compound	case	theory	remark	isotropic ²⁹Si hyperfine coupling a [MHz]	axial ²⁹Si hyperfine coupling b (A∥ = a + 2b) [MHz]
diamond cubic Si	Mnᵢ-B_Si associate, charge +1, spin 5/2, about C3v symmetry, nucleus: Si with 4 Si at 2.35 to 2.47 Å and 1 Mn at 2.48 Å, 2.48 Å from the atom with the most spin, mean of 3 alike	DD-PBE0 on HSE06 geometries	the isotropic part lacks core polarization	2.47	1.29